Compound & Space group & System & Method & Remark & Result \\
\hline
monoclinic ZrO$_2$ & #14 & H–F complex (H$_\text{i}$–F$_\text{i}$), charge +1, spin 1/2, about C1 symmetry, nucleus: Zr with 7 O at 2.05 to 2.28 Å, 4.29 Å from the atom with the most spin & r2SCAN on HSE06 geometries & - & quadrupole coupling eQVzz/h of ⁹¹Zr -27.3 MHz; net spin on the atom (in its Voronoi cell) 0.006 electrons \\
α-quartz SiO2 & P3221 & Zr on Si's site next to a vacancy of O, charge +1, spin 1/2, about C1 symmetry, nucleus: Zr with 3 O at 1.89 Å, part of the defect, 3.03 Å from the atom with the most spin & r2SCAN on HSE06 geometries & this charge is never the stable one & quadrupole coupling eQVzz/h of ⁹¹Zr -38.5 MHz; net spin on the atom (in its Voronoi cell) 0.279 electrons \\
HfZrO4 & Pc & Cu on Hf's site, polar orthorhombic phase, Hf and Zr in alternate (001) planes, charge 0, spin 3/2, about C1 symmetry, nucleus: Zr with 7 O at 2.03 to 2.29 Å, 3.62 Å from the atom with the most spin & DD-PBE0 on HSE06 geometries & not checked against measurements; a lower, rearranged state exists; the sign means little, as η is near 1 & quadrupole coupling eQVzz/h of ⁹¹Zr -20.5 MHz \\
baddeleyite-type HfO$_2$ & - & Hf-site Zr (Zr$_\text{Hf}$), charge -1, spin 1/2, about C1 symmetry, nucleus: Zr with 7 O at 2.11 to 2.30 Å, part of the defect and with the most spin & DD-PBE0 on HSE06 geometries & not checked against measurements & quadrupole coupling eQVzz/h of ⁹¹Zr -25.4 MHz \\